We ran r2SCAN on the O–C complex (O_i–C_i) in 4H-SiC (4H polytype, charge -2, on the C site with 4 Si at 1.88 to 1.90 Å, atom: Si with 1 O at 1.86 Å and 5 C at 1.86 to 2.36 Å, 1.9 Å from the defect) and found that its Bader charge of Si (ground state) is 2.79 e and its change in the Bader charge of Si (from the perfect crystal) is 0.06 e. We ran r²SCAN on r²SCAN+rVV10 geometries on a surface Si atom (bonded to 3 Ge, and to Mg of the adsorbate; 0.1 Å above the adsorbate-free surface's top heavy atom) beside the adsorbed product of the step Si-H* + MgCp2 → Si-Mg(C5H5)* + CpH on H-terminated Si0.5Ge0.5(100)-(2×1) (one H per dimer atom) (0.82 nm⁻² coverage) (remark: one random arrangement of the alloy; the product may have lower forms) and found that its Bader charge of Si (ground state) is -0.23 e and its Bader charge of Si (with the core hole, counting its charge) is -0.89 e. When a Si atom (bonded to 4 Cl, and to N of the surface) of intact adsorbed SiCl4 on Si(100)-(2×1):H,NH2 with one of each on every dimer and all NH2 along the same edge of the row (0.85 nm⁻² coverage) is calculated with r²SCAN on r²SCAN+rVV10 geometries, the Bader charge of Si (ground state) is 2.89 e.